Q: What does r2SCAN give for V4Si2CN (space group No. 164)?
A: The resistivity times mean free path along worst axis is 23.7 ×10⁻¹⁶ Ω m².

Task: estimate the r2SCAN result for CaLaRh5As2 (space group No. 123).
Answer: states at the Fermi level per eV per atom of its element (Ca 3d) 0.077, states at the Fermi level per eV per atom of its element (La 5d) 0.20, states at the Fermi level per eV per atom of its element (La 4f) 0.023, states at the Fermi level per eV per atom of its element (Rh 4d) 0.52, states at the Fermi level per eV per atom of its element (As 4s) 0.030 and states at the Fermi level per eV per atom of its element (As 4p) 0.16

Q: What does r2SCAN shifted to the HSE06 gap + spin-orbit coupling give for Ba3PbCl8 (space group No. 139)?
A: The refractive index at long wavelengths is 1.81, the electronic permittivity is 3.29, the refractive index at 589 nm is 1.85, the birefringence at long wavelengths is 0.000, the birefringence at 589 nm is 0.000 and the Abbe number is 28.

Task: estimate the r2SCAN result for PaMnH5 (space group No. 71).
Answer: magnetisation 0.019 T and spin polarisation at Fermi level 58 %

Q: What does r2SCAN give for ZrAg9 (space group No. 12)?
A: The reflectance (450 nm) is 66 %, the reflectance (550 nm) is 64 %, the reflectance (633 nm) is 63 % and the reflectance (650 nm) is 63 %.

Task: estimate the r2SCAN result for YPdSb2 (space group No. 129).
Answer: mean Bader basin volume (Y) 16.2 Å³, mean Bader basin volume (Pd) 19.7 Å³ and mean Bader basin volume (Sb) 29.1 Å³

Task: estimate the r2SCAN+rVV10 result for Tl2CuNbS4 (space group No. 70).
Answer: field gradient Vzz (Tl) 3.01 ×10²¹ V/m², field gradient's asymmetry (Tl) 0.29, field gradient Vzz (Cu) -1.41 ×10²¹ V/m², field gradient's asymmetry (Cu) 0.76, quadrupole coupling size (Cu) 7.48 MHz and highest NQR line (Cu) 4.08 MHz

Task: estimate the r2SCAN result for Ni4CuAl5 (space group No. 123).
Answer: nearest neighbours (Ni–Al) 2.46 Å and nearest neighbours (Cu–Al) 2.56 Å

Q: What does r2SCAN give for PdAl2 (space group Fm-3m)?
A: The absorption of a small sphere in water (400 to 700 nm) is 39 μm²/μm³ and the absorption of a small sphere in water (700 to 1350 nm) is 0.97 μm²/μm³.

Task: estimate the r2SCAN+rVV10 result for TlCaScCl6 (space group P-31c).
Answer: calculated least direct gap 3.65 eV and calculated band gap with spin-orbit coupling 3.49 eV

Measurements on CrBe12 (I4/mmm) find a Curie temperature of 50 K (tetragonal MoBe12 type).
Q: What does r2SCAN give for CrBe12 (space group No. 139)?
A: The Curie temperature is 968 K, the mean field temperature is 1270 K, the Curie Weiss temperature is 1270 K and the magnon bandwidth is 548 meV.

Q: What does r2SCAN shifted to the HSE06 gap give for CsK4ReO6 (space group No. 12)?
A: The refractive index at 589 nm (along b) is 1.99, the refractive index at 589 nm (at 29° from a) is 1.99 and the refractive index at 589 nm (at 45° from c) is 2.05.

Task: estimate the r2SCAN+U shifted to the HSE06 gap result for AgMnIrCl6 (space group No. 163).
Answer: refractive index at 589 nm (across c) 2.12 and refractive index at 589 nm (along c) 2.11

Task: estimate the r2SCAN+rVV10 result for Rb2BeGeBr6 (space group R3).
Answer: mean electron effective mass 0.49 m_e

Q: What does r2SCAN give for Pd2Si (space group Pnma)?
A: The bulk modulus is 185 GPa.

Task: estimate the r2SCAN+rVV10 result for ordered W0.5Mo0.5S2 (space group No. 38).
Answer: mean Bader basin volume (W) 12.7 Å³, mean Bader basin volume (Mo) 12.3 Å³ and mean Bader basin volume (S) 21.3 Å³